First-principles data

monoclinic As5In6N (Cm, No. 8), arsenic-site sulfur (site 2 of 3), substitution level 1/15 by HSE06 hybrid DFT → calculated gap between filled and empty levels 0.000 eV
monoclinic Al4AsGa4P7 (Cm, No. 8), phosphorus-site silicon (site 6 of 7), substitution level 1/21 by PET-OMAD-S (machine-learned potential) → substitution energy 2.09 eV
tetragonal NSc2TiZn (P4/mmm, No. 123), neutral nitrogen interstitial, vs. pure elements, 30 atoms/cell by r²SCAN+rVV10 → formation energy -2.78 eV
tetragonal Co5Pd (P4/mmm, No. 123), (110) slab, 3.6 Å slab by SevenNet-l3i5 (machine-learned potential) → surface energy 1.87 J/m²
YBiO2I2 (P4mm), sheet, 2 layers by BEEF-vdW → cleavage energy 0.18 J/m²
tetragonal Pt2Ru (I4/mmm, No. 139) by WC → density of states within about 0.2 eV of the Fermi level 1.441 states/eV per atom, mean Fermi velocity 3.915 10⁵ m/s
monoclinic AsS2Sb2 (C2/m, No. 12), arsenic-site aluminum, substitution level 1/6 by rVV10 → density of states within about 0.4 eV of the Fermi level 0.112 states/eV per atom
Mg2Ag3In (P-3m1), (10-10) surface, 12.2 Å film by PET-OMAD-S (machine-learned potential) → surface energy 0.95 J/m²
monoclinic Cr5NaSe8 (C2/m, No. 12) by r2SCAN meta-GGA → largest spin moment on one atom 3.087 μB
rock-salt indium(III) phosphide (Fm-3m, No. 225), indium-site zirconium, substitution level 1/16 by r2SCAN meta-GGA → lattice constant a 5.494 Å, mean distance from the doped site to its 6 nearest neighbours 2.700 Å, change in volume per atom 0.017 %
tetragonal AlCu8 (I4/mmm, No. 139) by TM (remark: doubtful: it includes the strain energy of another functional's geometry) → formation energy -0.08 eV per atom
Pd3Au13 (Amm2), neutral Au vacancy (site 3 of 7), 32-atom cell by r2SCAN meta-GGA → mean outward shift of the defect site's first shell of neighbours -0.054 Å, largest shift of a host atom 0.133 Å
Rh2PdSi2 (P4/mbm), neutral Si-on-Rh antisite, 30-atom cell by DFT (PBEsol) → largest shift of a host atom 0.241 Å
monoclinic Ge7Sn (C2/m, No. 12), neutral germanium-on-tin antisite, 32-atom cell, Ge-rich growth conditions by DFT (PBEsol) → formation energy 0.08 eV
orthorhombic BiIrS (Pca2_1, No. 29), (100) slab, 6.1 Å slab by HISS+SOC → ionization potential 4.91 eV
tetragonal CoIr2V (P4/mmm, No. 123), vanadium-site titanium, substitution level 1/8 by MS1 (remark: doubtful: it includes the strain energy of another functional's geometry) → substitution energy -0.84 eV
cubic CIn2Ni6 (Fm-3m, No. 225) by HISS → density of states within about 0.4 eV of the Fermi level 0.337 states/eV per atom
hexagonal Au5Ba (P6/mmm, No. 191), (10-10) slab, 16.0 Å slab by rev-vdW-DF2 → density of states within about 0.2 eV of the Fermi level 0.381 states/eV per atom
orthorhombic TaW3 (Immm, No. 71) by DFT (PBEsol) → density of states within about 0.2 eV of the Fermi level 0.372 states/eV per atom, mean Fermi velocity 7.893 10⁵ m/s, shear modulus (Hill average) 132.8 GPa, Young's modulus (Hill average) 346.2 GPa, Poisson's ratio (Hill average) 0.304, longitudinal speed of sound in a polycrystal 4.992 km/s
monoclinic Ge4S2SeTe (P2_1/m, No. 11), (010) slab, 9.8 Å slab by DFT (PBEsol) → ionization potential 4.66 eV
orthorhombic Cd5SSe4 (Immm, No. 71), (100) slab, 7.9 Å slab by DFT-LDA (remark: doubtful: it includes the strain energy of another functional's geometry) → surface energy 0.65 J/m²
rhombohedral BiCuRb5Sb (R3m, No. 160) by WC (remark: doubtful: it includes the strain energy of another functional's geometry) → energy of mixing from Rb5CuSb2 and Rb5CuBi2 in the R-3m structure 0.580 meV/atom
rhombohedral AgAu2Mg4Rh (R-3m, No. 166), magnesium-site cadmium (next to 3 Ag, 4 Au, 6 Mg and 1 Rh), substitution level 1/16 by PBEsol+DMFT → largest lasting moment of a d shell in the paramagnet 0.054 μB, largest instantaneous moment of a d shell 0.941 μB
orthorhombic Ge2NiPt3 (Pmc2_1, No. 26) by PBEsol+DMFT → largest lasting moment of a d shell in the paramagnet 0.083 μB, largest instantaneous moment of a d shell 0.986 μB, mass enhancement of the quasiparticles 1.224